Computed values

We ran GAM on a neutral native arsenic interstitial in Ga6NP2As3 [C2] (supercell of 36 atoms) (remark: doubtful) and found that its net spin magnetization integrated over the cell is 0.351 μ_B and its maximum local spin moment is 0.089 μ_B.

We ran HSE06 hybrid DFT on manganese substituting for niobium in A15 Nb3Te (1 in every 24 substituted) and found that its net spin magnetization integrated over the cell is 3.331 μ_B and its maximum local spin moment is 3.980 μ_B.

We ran r2SCAN meta-GGA on a neutral vacant calcium site in Ca2PtO4 [Cmmm] (supercell of 28 atoms) and found that its net spin magnetization integrated over the cell is 1.948 μ_B and its maximum local spin moment is 0.193 μ_B.

When lead substituting for vanadium in Ca3VN3 [Cmcm] (1 in every 4 substituted) is calculated with TASK, the net spin magnetization integrated over the cell is 1 μ_B and the maximum local spin moment is 0.904 μ_B.

We ran DFT (PBEsol) on Sn substituting for Bi in SrBi2S4 [R-3m] (1 in 8) and found that its net spin magnetization integrated over the cell is 0.976 μ_B and its maximum local spin moment is 0.312 μ_B.

When vanadium substituting for arsenic (3-fold site) in As2Se3 [C2/m] (1 in every 12 substituted) is calculated with r2SCAN+rVV10, the net spin magnetization integrated over the cell is 2 μ_B and the maximum local spin moment is 1.925 μ_B.

When boron substituting for carbon (site 5 of 8) in Zr3Si5C8 [P3m1] (1 in every 24 substituted) is calculated with TASK, the net spin magnetization integrated over the cell is 1.005 μ_B and the maximum local spin moment is 0.305 μ_B.

When gold substituting for rhodium in Rh2Pd13 [P-1] (1 in every 4 substituted) is calculated with HISS (remark: doubtful), the net spin magnetization integrated over the cell is 15.93 μ_B and the maximum local spin moment is 1.806 μ_B.

We ran DFT-LDA on cobalt substituting for selenium (site 2 of 2) in γ-GaSe (1 in every 14 substituted) and found that its net spin magnetization integrated over the cell is 0.945 μ_B and its maximum local spin moment is 1.022 μ_B.

When germanium substituting for phosphorus in Fe2P2O7 [C2/m] (1 in every 6 substituted) is calculated with PBEsol+SOC, the net spin magnetization integrated over the cell is 24.99 μ_B, the maximum local spin moment is 3.726 μ_B and the largest absolute orbital contribution to an atom's magnetic moment is 0.132 μ_B.

When vanadium substituting for ruthenium in marcasite-type RuN2 (1 in every 8 substituted) is calculated with HISS, the net spin magnetization integrated over the cell is 1.145 μ_B and the maximum local spin moment is 1.162 μ_B.

We ran r2SCAN+rVV10 on manganese substituting for cobalt in K2AuCoO4 [Pm] (1 in every 4 substituted) and found that its net spin magnetization integrated over the cell is 10 μ_B and its maximum local spin moment is 3.277 μ_B.

We ran DFT (PBEsol) on Cl substituting for O in CaOF [C2/m] (1 in 8) and found that its net spin magnetization integrated over the cell is 1 μ_B and its maximum local spin moment is 0.649 μ_B.

When lithium substituting for zinc in ordered Zr0.5Ti0.5Zn2 [F-43m] (1 in every 16 substituted) is calculated with HSE06 hybrid DFT (remark: doubtful), the net spin magnetization integrated over the cell is 11.09 μ_B.

We ran DFT (PBEsol) on cadmium substituting for aluminum (site 1 of 3) in ordered In0.25Ga0.375Al0.375N [R3m] (with 16.7% cadmium) (remark: doubtful: the moment doesn't fit the electron count, so bands are partly filled on this k-mesh) and found that its net spin magnetization integrated over the cell is 0.531 μ_B and its maximum local spin moment is 0.247 μ_B.

We ran rev-vdW-DF2+U on a neutral native oxygen interstitial in HFeO2 [P1] (supercell of 32 atoms) and found that its net spin magnetization integrated over the cell is 0.000 μ_B and its maximum local spin moment is 4.227 μ_B.